Crystal; Symmetry; Case; Theory; Result
orthorhombic Sc2ZrZn8; Immm, orthorhombic; -; DFT (r2SCAN); ρλ along the worst axis 22.6 ×10⁻¹⁶ Ω m²
orthorhombic La6Sn2Si; Amm2, orthorhombic; -; DFT (r2SCAN); "Bader partial charge averaged over La sites 0.95 e; Bader partial charge averaged over Sn sites -1.87 e; Bader partial charge averaged over Si sites -1.98 e"
monoclinic Sr2LaYS4; P2/m, monoclinic; -; r2SCAN+rVV10; density of states at the Fermi level 0.38 per eV per atom
monoclinic Cs2ZrW3O12; C2, monoclinic; -; DFT (r2SCAN); "band gap pressure coefficient -12.2 meV/GPa; calculated band gap volume deformation potential 1.12 eV; calculated dE_g^dir/d ln V 1.31 eV; inverse volume compressibility 91.4 GPa"
hexagonal W3Se4S2; P-6m2, hexagonal; -; r2SCAN+rVV10; "electron effective mass m_n* (density of states) 1.1 m_0; effective DOS N_c (T = 300 K) 3e+19 per cm³; energy separation to the next conduction band 0.97 eV; m_h 0.88 m_0; hole DOS effective mass 0.84 m_0; hole effective density of states (Nv) at 300 K 1.9e+19 per cm³"
rhombohedral CaCu3MnRu3O12; R-3, rhombohedral; -; r2SCAN+U; formation enthalpy -1.45 eV per atom
trigonal HgMnTiI6; P312, trigonal; -; r2SCAN+U+rVV10; magnetic moment per atom 0.00 μB/atom
monoclinic Be2FeF6; C2/c, monoclinic; -; r2SCAN+U; "shortest Be–F distance 1.52 angstrom; shortest Fe–F distance 2.00 angstrom"
Sr2Pd2Sn; Fdd2; 119Sn Mössbauer spectrum; DFT (r2SCAN); "isomer shift at Sn nuclei (CaSnO3 or SnO2 standard) 1.67 mm/s; Sn Mössbauer ΔE_Q 0.33 mm/s; principal EFG component V_zz at the Sn site -3.70 ×10²¹ V/m²; EFG asymmetry (Sn) 0.73"
YbFe4Al8; I4/mmm; -; DFT (r2SCAN); formation enthalpy -0.35 eV per atom
rhombohedral Sc6IrO12; R-3, rhombohedral; -; hybrid DFT (HSE06); calculated minimum vertical gap between the valence and conduction bands 2.13 eV
monoclinic NaIrCl4; C2/m, monoclinic; -; r2SCAN+rVV10; "electron effective mass m_e* along the b direction 0.60 m_0; conduction-band effective mass along a 3.8 m_0"